Simulation summary

We ran rev-vdW-DF2 on ScSb3Se4TeS [#6] and found that its mixing enthalpy with respect to Pm ScSb3Se4Te2 and Pm ScSb3Se4S2 is 2.380 meV/atom.